* amorphous InGaZnO4 generated with a cooling rate of 270 K/ps, Zn atom (bonded to 5 O; 2.54 Å from the defect) at interstitial H (charge -1; as a hydroxyl; nearest metals Ga at 2.3 Å, Ga at 2.3 Å, Zn at 2.4 Å, Zn at 2.5 Å and In at 3.2 Å): DFT (r2SCAN) (remark: such values missed their lab check; a learned potential made the glass; metals trap two of the electrons, and in HSE06 such forms are almost never as stable as charge +1; includes a lasting rearrangement of the glass; the sign means little, as η is near 1) quadrupole coupling C_Q of ⁶⁷Zn 30.0 MHz, field-gradient asymmetry η 0.99